Computed values

Formula & Case & Theory & Remark & Result \\
\hline
surface reaction AlH2I_ads → AlH2_ads + I_ads on single-crystal Mo(110) & - & harmonic transition-state theory on optB88-vdW//rev-vdW-DF2 & the same calculation in rev-vdW-DF2 missed its lab check on barriers & 300 °C reverse rate constant per site at unit coverages, log10(k/s⁻¹) 9.8; reactive sticking coefficient at 300 °C (log10) 0.0 \\
non-crystalline Si3N4 with 4.3 surface NH2 and 4.3 surface NH per square nanometer & reaction N-H* + HfI4 → N-HfI3* + HI, supercell area 1.16 nm², p_gas = 10 Pa & transition-state theory on HSE06-D3(BJ)//r²SCAN+rVV10 & r2SCAN+rVV10 missed its lab check on sticking probabilities; its edge-sharing tetrahedra may be unusually reactive; one patch of a glass that a learned potential made; the slab has a lower form & lg of the reactive collision probability at the surface at 250 °C 0.0 \\